{"formula": "monoclinic Rh3CrO6", "sg": "Pc, No. 7", "xc": "DFT-r2SCAN", "V/N [Å³ per atom]": 10.4}
{"formula": "orthorhombic V2CaBaO7", "sg": "Pnma, No. 62", "xc": "r²SCAN+rVV10", "V/N [Å³ per atom]": 14.8}
{"formula": "CsErO2", "sg": "I-42d", "xc": "PBE0", "V/N [Å³ per atom]": 23.3}
{"formula": "monoclinic VLaSrO5", "sg": "P21/c, No. 14", "xc": "DFT-r2SCAN", "V/N [Å³ per atom]": 15.7}